Calculations on Nb2CSi (P63/mmc) with rev-vdW-DF2 (remark: doubtful: it includes the strain energy of another functional's geometry) yield a formation energy of -0.60 eV atom⁻¹.
Calculations on tetragonal TlS (I4/mcm) with BLYP (remark: doubtful: it includes the strain energy of another functional's geometry) yield a formation energy of -0.17 eV atom⁻¹. In the lab, TlS (I4/mcm) shows a formation enthalpy of -52.72 kJ/mol (298 K).